Simulation summary

| formula | symmetry | method | remark | result |
|---|---|---|---|---|
| MgAgKSeS | P-1 | DFT (PBEsol) | doubtful | hole effective mass mh* harmonically averaged over directions 0.679 m_e |
| ZnCdMg2Se4 | Cm | DFT (r2SCAN) | - | hole effective mass mh* harmonically averaged over directions 0.548 m_e; highest Γ-point phonon frequency of the simulation cell 298.7 1/cm; mixing enthalpy with respect to Cm Cd3ZnSe4 and Cm Mg3ZnSe4 2.365 meV/atom |